First-principles data

## GaSb in F-43m, [11-2] shear on (111) at fixed hydrostatic p = 4 GPa, other σ_ij relaxed, σ and ε taken with respect to the unsheared state at p
r2SCAN meta-GGA results
true shear stress τ at γ = 1.4%: 0.41 GPa
true shear stress τ at γ = 3.5%: 0.98 GPa
true shear stress τ at γ = 7%: 1.84 GPa
true shear stress τ at γ = 10.5%: 2.54 GPa
true shear stress τ at γ = 14%: 3.08 GPa
true shear stress τ at γ = 17.5%: 3.45 GPa

## BeSe in F-43m, in shear on (111) along [1-10], other stresses relaxed
GGA-PBEsol results
true shear stress τ at γ = 21%: 7.59 GPa
true shear stress τ at γ = 24.5%: 8.29 GPa
true shear stress τ at γ = 28%: 8.83 GPa
true shear stress τ at γ = 31.5%: 9.23 GPa
true shear stress τ at γ = 35%: 9.49 GPa
true shear stress τ at γ = 38.5%: 9.55 GPa

## W5Si3 in I4/mcm, W5Si3-type crystal, [1-11] shear loading on (110), cell otherwise free to relax
GGA-PBEsol results
true shear stress τ at γ = 21%: 18.6 GPa
true shear stress τ at γ = 21.9%: 18.6 GPa

## Si in P63/mmc, hexagonal-diamond structure, in shear on (0001) along [1-100], other stresses relaxed
r2SCAN meta-GGA results
true shear stress τ at γ = 1.4%: 0.76 GPa
true shear stress τ at γ = 3.5%: 1.89 GPa
true shear stress τ at γ = 7%: 3.76 GPa
true shear stress τ at γ = 10.5%: 5.56 GPa
true shear stress τ at γ = 14%: 7.22 GPa
true shear stress τ at γ = 17.5%: 8.62 GPa

## Re in P63/mmc, in shear on (0001) along [1-100], other stresses relaxed
r2SCAN meta-GGA results
remark: in r2SCAN the structure is unstable, or nearly so, even before it's strained
true shear stress τ at γ = 8.4%: 10.5 GPa
true shear stress τ at γ = 8.8%: 10.4 GPa
true shear stress τ at γ = 9.2%: 10.0 GPa
true shear stress τ at γ = 9.6%: 9.41 GPa
true shear stress τ at γ = 10.5%: 8.54 GPa

## GaN in F-43m, under (111)[11-2] shear, all other stress components relaxed
GGA-PBEsol results
true shear stress τ at γ = 21%: 10.3 GPa
true shear stress τ at γ = 24.5%: 11.3 GPa
true shear stress τ at γ = 28%: 12.2 GPa
true shear stress τ at γ = 31.5%: 13.2 GPa
true shear stress τ at γ = 35%: 14.1 GPa
true shear stress τ at γ = 38.5%: 15.0 GPa

## Ru in P63/mmc, under (0001)[2-1-10] shear, all other stress components relaxed
GGA-PBEsol results
true shear stress τ at γ = 1.4%: 2.88 GPa
true shear stress τ at γ = 3.5%: 7.10 GPa
true shear stress τ at γ = 7%: 13.5 GPa

## HfC in Fm-3m, in shear on (111) along [11-2], other stresses relaxed
r2SCAN meta-GGA results
remark: past the first instability in r2SCAN
true shear stress τ at γ = 21%: 40.2 GPa
true shear stress τ at γ = 24.5%: 45.1 GPa
true shear stress τ at γ = 28%: 49.1 GPa
true shear stress τ at γ = 31.5%: 52.4 GPa
true shear stress τ at γ = 35%: 54.7 GPa
true shear stress τ at γ = 38.5%: 56.1 GPa

## Ge in Fd-3m, ordered Sn-for-Ge substitution (1 per 16 Ge sites), Ge15Sn (F-43m), uncharged cell, pure shear stress on (111) along [11-2], other stresses zero
GGA-PBEsol results
true shear stress τ at γ = 21%: 4.23 GPa
true shear stress τ at γ = 24.5%: 4.24 GPa
true shear stress τ at γ = 28%: 4.16 GPa
true shear stress τ at γ = 31.5%: 4.05 GPa

## PtAl2 in Fm-3m, cubic fluorite, shear plane (111), shear direction [11-2], all other σ_ij = 0
r2SCAN meta-GGA results
remark: past the first instability in r2SCAN
true shear stress τ at γ = 35%: 12.7 GPa

## Zr in P63/mmc, under (10-10)[-12-10] shear, all other stress components relaxed
GGA-PBEsol results
true shear stress τ at γ = 7.9%: 1.77 GPa
true shear stress τ at γ = 8.8%: 1.47 GPa
true shear stress τ at γ = 10.5%: 1.04 GPa

## SiC in F-43m, in shear on (110) along [001], other stresses relaxed
RPBE results
true shear stress τ at γ = 28%: 44.9 GPa

## VAl3 in I4/mmm, D022 structure, shear on the (010) plane in the [100] direction, remaining stresses relaxed to zero
r2SCAN meta-GGA results
true shear stress τ at γ = 21%: 24.3 GPa
true shear stress τ at γ = 24.5%: 25.1 GPa
true shear stress τ at γ = 28%: 24.9 GPa
true shear stress τ at γ = 31.5%: 23.2 GPa

## NbSi2 in P6222, C40 structure, in shear on (0001) along [-12-10], other stresses relaxed
GGA-PBEsol results
true shear stress τ at γ = 1.4%: 1.93 GPa
true shear stress τ at γ = 3.5%: 4.81 GPa
true shear stress τ at γ = 7%: 9.50 GPa
true shear stress τ at γ = 10.5%: 13.9 GPa
true shear stress τ at γ = 14%: 17.7 GPa
true shear stress τ at γ = 17.5%: 20.6 GPa

## Co in Fm-3m, under (111)[1-10] shear, all other stress components relaxed
RPBE results
true shear stress τ at γ = 14%: 4.77 GPa
true shear stress τ at γ = 17.5%: 3.89 GPa

## ScN in Fm-3m, under (110)[1-10] shear, all other stress components relaxed
RPBE results
true shear stress τ at γ = 1.4%: 1.75 GPa
true shear stress τ at γ = 3.5%: 4.34 GPa

## PdSi in Pnma, MnP-type, b < a < c, (001)[010] shear, all other stress components relaxed
r2SCAN meta-GGA results
remark: the structure may change to another form before the highest stress
true shear stress τ at γ = 11.4%: 7.09 GPa
true shear stress τ at γ = 12.2%: 7.05 GPa
true shear stress τ at γ = 14%: 7.21 GPa

## Os in P63/mmc, under (0001)[1-100] shear, all other stress components relaxed
r2SCAN meta-GGA results
true shear stress τ at γ = 1.4%: 3.86 GPa
true shear stress τ at γ = 3.5%: 9.51 GPa
true shear stress τ at γ = 7%: 17.9 GPa
true shear stress τ at γ = 10.5%: 23.8 GPa
true shear stress τ at γ = 12.2%: 24.9 GPa
true shear stress τ at γ = 14%: 24.0 GPa

## GaAs in F-43m, ordered Ge-for-Ga substitution (1 per 8 Ga sites), Ga7GeAs8 (F-43m), uncharged cell, pure shear stress on (111) along [11-2], other stresses zero
RPBE results
true shear stress τ at γ = 42%: 4.51 GPa
true shear stress τ at γ = 45.5%: 4.49 GPa
true shear stress τ at γ = 49%: 4.20 GPa